Computed values

* CHCHCHC(CH)CHC adsorbed on Ru(0001) precovered with 2.0 CN per nm², 1.02 nm² cell: optB88-vdW//rev-vdW-DF2 (remark: the same calculation in rev-vdW-DF2 missed its lab check on clean surfaces) formation energy relative to CH₄(g) and H₂(g) 6.32 eV, change in adsorbate binding energy from the clean surface (positive = weakened, negative = strengthened) 0.11 eV
* H(ads) on Mo(321) predosed with H to 7.8 atoms per nm², A = 1.67 nm²: r2SCAN+rVV10//rev-vdW-DF2 (remark: the same calculation in rev-vdW-DF2 missed its lab check on clean surfaces) ΔE_form, H₂(g) reference -0.80 eV
* CH3CHCHC adsorbed on Rh(111): optB88-vdW//rev-vdW-DF2 (remark: the same calculation in rev-vdW-DF2 missed its lab check) formation energy relative to CH₄(g) and H₂(g) 3.08 eV
* self-trapped holes (a peroxide at charge +2) in amorphous In-Ga-Zn oxide (In:Ga:Zn = 1:1:2), on atoms within a few Å of an O site at the top of the valence band, originally bonded to Zn at 1.82 Å, Zn at 1.91 Å, In at 2.14 Å, Fermi level at the conduction band minimum, against the perfect film: DD-PBE0 (remark: a learned potential made the glass; not checked against measurements, and a related check on crystals missed; one site in one model) formation energy at charge +2 4.46 eV